First-principles data

compound; space group; system; method; remark; result
Cs2MgBr4; I4/mmm, #139; (100) facet, thickness t = 10.7 Å; r²SCAN+SOC; doubtful: it includes the strain energy of another functional's geometry; surface energy 0.17 J/m²
Mg6In2Ga; P-62m, #189; -; r2SCAN meta-GGA; -; "lattice constant a 8.027 Å; lattice constant c 3.495 Å"